Simulation summary

formula  case  theory  remark  ΔE of ligand uptake [eV]
F-terminated α-Al$_2$O$_3$(0001) (15.3 F/nm²)  reaction AlH2* + F* + SiH4(g) → AlH3* + SiH3F(g) at a top Al atom (originally bonded to 3 O and 3 F), cell area 1.37 nm²  RPBE//r2SCAN+rVV10  not checked against measurements  0.74
α-AlF3(01-12) with one added AlF3 unit  reaction Al* + F* + Hhfac(g) → Al(hfac)* + HF(g) at the added Al atom (originally bonded to 5 F), 1.92 nm² cell  RPBE//r2SCAN+rVV10  not checked against measurements; a state may be metastable  0.69
HfF$_4$ surface with (100) orientation  reaction Hf* + F* + CH4(g) → Hf(CH3)* + HF(g) at a top Hf atom (originally bonded to 6 F), cell area 1.52 nm²  r2SCAN+rVV10  not checked against measurements  2.35
(100) crystal plane of beta-phase ZrF$_4$, as a surface  reaction ZrBr3* + F* + HBr(g) → ZrBr4* + HF(g) at a top Zr atom (originally bonded to 6 F), cell area 1.54 nm²  HSE06-D3(BJ)//r2SCAN+rVV10  not checked against measurements; a state may be metastable  0.83